We ran rev-vdW-DF2 on a neutral missing Rh atom (4-fold site) in hexagonal ScRh6As4 (No. 187) (relative to the pure elements, supercell of 33 atoms) (remark: doubtful: it includes the strain energy of another functional's geometry) and found that its formation enthalpy is 0.15 eV.
When monoclinic V4Ga2BC (No. 6) is calculated with WC (remark: doubtful: it includes the strain energy of another functional's geometry), the V2GaC–V2GaB mixing energy (R3m endmembers as reference) is -9.629 meV/atom.
We ran HSE12s on hexagonal Mn4AuC2As (11-20) (No. 187) (7.4 Å thick) (remark: doubtful) and found that its vacuum work function is 4.38 eV.
We ran vdW-DF-C09 on the (10-10) surface of Rh3Cu (R-3m) (7.7 Å film) and found that its N(E) within ~0.2 eV of EF is 1.490 states/eV per atom.
When monoclinic Ta3W2Mo (100) (No. 10) (5.6 Å thick) is calculated with r²SCAN, the surface energy is 3.40 J/m2.
When Sr-site K in monoclinic SrBi2O4 (No. 12) (1 in every 4 substituted) is calculated with LDA, the net magnetic moment of the simulation cell (spin only) is 1 Bohr magnetons and the highest spin magnetic moment among all atomic sites is 0.265 Bohr magnetons.
When O-site H (next to 2 As and 1 Ru) in tetragonal RuAsO4 (No. 109) (1 in every 16 substituted) is calculated with GGA-PBEsol, the N(E) within ~0.4 eV of EF is 0.400 states/eV per atom.
When TaWNb2Si4P4 (I4mm) is calculated with HSE, the N(E) within ~0.4 eV of EF is 0.175 states/eV per atom.
We ran r²SCAN+rVV10 on Mo-site Re in monoclinic calcium molybdate (No. 15) (1 in every 4 substituted) and found that its net magnetic moment of the simulation cell (spin only) is 1 Bohr magnetons and its highest spin magnetic moment among all atomic sites is 0.411 Bohr magnetons.
When a neutral missing As atom (site 2 of 2) in trigonal Ga3PAsSb (No. 156) (36 atoms/cell) is calculated with r²SCAN, the average outward relaxation of the first-neighbor shell around the defect is -0.631 Å and the maximum host-atom displacement is 2.432 Å.
We ran r²SCAN+D3(BJ)-ATM on O-site S in rhombohedral perovskite potassium niobium oxide (1 in every 21 substituted) and found that its ΔE_sub is 3.86 eV.
We ran TM on AlB2-type chromium diboride (10-11) (5.8 Å thick) (remark: doubtful) and found that its vacuum work function is 5.01 eV. When CrB2 (P6/mmm) is measured, the work function is 3.1 eV (thermionic emission).
We ran r²SCAN on a neutral missing Ag atom in hexagonal Ca2Pd3Ag (No. 194) (36 atoms/cell) and found that its average outward relaxation of the first-neighbor shell around the defect is -0.033 Å and its maximum host-atom displacement is 0.035 Å.
We ran revM06 on rhombohedral SrSiH6 (No. 166) and found that its theoretical VBM–CBM gap is 4.69 eV.
We ran GGA-PBEsol on the (10-11) surface of ScTi3In3 (P63/m) (7.8 Å film) and found that its N(E) within ~0.2 eV of EF is 1.146 states/eV per atom.
When tetragonal Ag2In5 (No. 139) is calculated with HSE, the N(E) within ~0.4 eV of EF is 0.353 states/eV per atom.
When NdAsO4 (I41/a) is calculated with SCAN+rVV10, the total magnetic moment per atom is 0.50 μB per atom.
When a neutral Sb-on-Mn antisite in Mn2Pd5Sb (Pbam) (32-atom cell) is calculated with r²SCAN, the N(E) within ~0.4 eV of EF is 0.401 states/eV per atom, the spin polarization around the Fermi energy is -0.31 %, the net magnetic moment of the simulation cell (spin only) is 4.822 Bohr magnetons and the highest spin magnetic moment among all atomic sites is 4.218 Bohr magnetons.
We ran LDA on Bi substituting for Te (site 4 of 7) in Cd2Hg4ZnTe7 (Cm) (1 in 21) (remark: doubtful: it includes the strain energy of another functional's geometry) and found that its ΔE_sub is 1.71 eV.
When a 2D form of monoclinic YInI6 (No. 5) (number of layers: 1) is calculated with r²SCAN+D3(BJ), the conduction band minimum below the vacuum level is 4.58 eV.
When a neutral missing Se atom (next to 4 In and 2 Sn) in tetragonal InSn3Se4 (No. 123) (relative to the pure elements, supercell of 32 atoms) is calculated with r²SCAN+SOC (remark: doubtful: it includes the strain energy of another functional's geometry), the formation enthalpy is 1.59 eV.
When Al-site In in tetragonal Fe2CoAl4 (No. 139) (1 in every 16 substituted) is calculated with optPBE-vdW (remark: doubtful: it includes the strain energy of another functional's geometry), the ΔE_sub is 1.63 eV.
When tetragonal RuRhNi2Cu8 (No. 139) is calculated with WC (remark: doubtful: it includes the strain energy of another functional's geometry), the E_form is 0.12 eV/atom.
When cubic Cs2TlRuF6 (110) (No. 225) (9.8 Å thick) is calculated with HSE, the total magnetic moment per atom is 0.10 μB per atom.
When monoclinic Pd8AuSn2 (110) (No. 12) (7.8 Å thick) is calculated with HSE, the vacuum work function is 4.55 eV.
When a neutral Hg vacancy (next to 4 Se) in CdHg3Se2Te2 (R3m) (32-atom cell) is calculated with r²SCAN, the average outward relaxation of the first-neighbor shell around the defect is -0.163 Å and the maximum host-atom displacement is 0.221 Å.
We ran r²SCAN+D3(BJ) on tetragonal Al2CS (110) (No. 122) (10.6 Å thick) and found that its theoretical minimum vertical band gap is 1.747 eV.
We ran PBEsol+D3(BJ) on monoclinic Al3GaC3 (No. 6) and found that its hole effective mass (harmonic mean over directions) is 0.648 mₑ.
When orthorhombic TiIn2 (100) (No. 65) (4.2 Å thick) is calculated with HSE (remark: doubtful: it includes the strain energy of another functional's geometry), the surface energy is 1.12 J/m2.
We ran r²SCAN on a (11-20) surface slab of Rh2CoAl (thickness ~8 Å, Pt replacing the outermost Al atoms) and found that its total magnetic moment per atom is 0.80 μB per atom.
When tetragonal Ta2Ir2AlSb (110) (No. 122) (10.7 Å thick) is calculated with r²SCAN, the vacuum work function is 4.38 eV.
When trigonal WMo2O8 (No. 164) is calculated with LDA, the N(E) within ~0.4 eV of EF is 0.268 states/eV per atom.